Simulation summary

am-Al2O3 with a surface F concentration of 7.2 at./nm², Pt atom (bonded to 8 C) of intact adsorbed Pt(MeCp)Me3, coverage 0.90 per nm² by PBEsol ΔSCF on r2SCAN+rVV10 geometries (remark: not checked against measurements; one small patch, and a learned potential made the glass; the surface is metastable, as it has a lower form; less sure for a transition metal in a compound) => core-level Pt 4f7/2 binding-energy shift (relative to Pt bonded to 8 C in gaseous Pt(MeCp)Me3) 0.76 eV